Computed values

Crystal & Space group & System & Method & Remark & Result \\
\hline
zinc-blende SiGe & - & point defect Hg_Si, an ordered alloy, charge +1, spin 3/2, about Td symmetry, nucleus: Si with 4 Ge at 2.40 Å, 7.87 Å from the atom with the most spin, mean of 12 alike & HSE06 & the ground state is unsure; probably depends on the cell's size; sensitive to the k-mesh & net spin on the atom (in its Voronoi cell) 0.017 electrons; net s spin on the atom (in its PAW sphere) 0.001 electrons; net p spin on the atom (in its PAW sphere) 0.007 electrons; net d spin on the atom (in its PAW sphere) 0.001 electrons \\
zircon-type HfSiO4 & - & nearest-neighbor N_O–Si_Hf pair, charge 0, spin 1/2, about Cs symmetry, nucleus: O with 1 Si at 1.63 Å and 2 Hf at 2.11 to 2.27 Å, 2.92 Å from the atom with the most spin, mean of 2 alike & r²SCAN on HSE06 geometries & - & net spin on the atom (in its Voronoi cell) 0.016 electrons \\
tetragonal rutile SnO2 & - & nearest-neighbor In_Sn–Nb_Sn pair, charge +1, spin 1/2, about Cs symmetry, nucleus: Sn with 6 O at 2.06 to 2.08 Å, 3.7 Å from the atom with the most spin & r²SCAN on HSE06 geometries & - & net spin on the atom (in its Voronoi cell) -0.001 electrons \\
monoclinic ZrO2 & - & nearest-neighbor Cl_O–Sc_Zr pair, charge -1, spin 1/2, on the O site with 3 Zr at a mean 2.09 Å, about C1 symmetry, nucleus: Sc with 6 O at 2.03 to 2.61 Å and 1 Cl at 2.40 Å, part of the defect, 4.63 Å from the atom with the most spin & PBEsol on HSE06 geometries & - & net spin on the atom (in its Voronoi cell) 0.001 electrons \\
hexagonal La2O3 & - & nearest-neighbor Y_La–Y_La pair, charge -1, spin 1/2, about C1 symmetry, nucleus: La with 7 O at 2.31 to 2.77 Å, 6.65 Å from the atom with the most spin & PBEsol on HSE06 geometries & the defect's images may have set the spin's place & net spin on the atom (in its Voronoi cell) 0.008 electrons \\
Si & - & nearest-neighbor N_Si–Se_Si pair, charge 0, spin 1/2, about C3v symmetry, nucleus: Si with 4 Si at 2.35 to 2.37 Å, 3.75 Å from the atom with the most spin, mean of 6 alike & DD-PBE0 on HSE06 geometries & the cell is far too small for this state; sensitive to the k-mesh & net spin on the atom (in its Voronoi cell) 0.010 electrons \\
wurtzite AlN & P63mc & Zr on Al's site next to interstitial H, charge +1, spin 1/2, about Cs symmetry, nucleus: Al with 4 N at 1.88 to 1.90 Å, 3.63 Å from the atom with the most spin & DD-PBE0 on HSE06 geometries & this charge is never the stable one & net spin on the atom (in its Voronoi cell) 0.004 electrons \\
theta-Al2O3 & - & nearest-neighbor F_O–N_O pair, charge -1, spin 1/2, on the O site with 3 Al at a mean 1.83 Å and the O site with 4 Al at a mean 1.93 Å, about C1 symmetry, nucleus: F with 2 Al at 1.82 to 1.89 Å, part of the defect, 1.82 Å from the atom with the most spin & r²SCAN on HSE06 geometries & this charge is never the stable one & net spin on the atom (in its Voronoi cell) 0.076 electrons \\